DFT results

With r²SCAN+rVV10, we obtain for C12H28O4P2S4 (space group P-1) a shortest C–H bond length of 1.09 Å, a shortest C–O bond length of 1.47 Å, a shortest P–O bond length of 1.57 Å and a shortest P–S bond length of 1.93 Å.
Calculations on cubic K₄MgNp₃O₁₂ (space group Im3̄m) with r²SCAN yield a shortest Np–O bond length of 1.96 Å, a shortest Mg–O bond length of 2.24 Å and a shortest K–O bond length of 2.97 Å.